First-principles data

## 4H-niobium diselenide
LDA results
N(E) within ~0.4 eV of E_F: 0.711 states/eV per atom

## Sb2STe2 (P-1)
PBE0 results
theoretical largest energy gap near the Fermi level: 1.017 eV
theoretical E_gap (HOMO-LUMO): 1.017 eV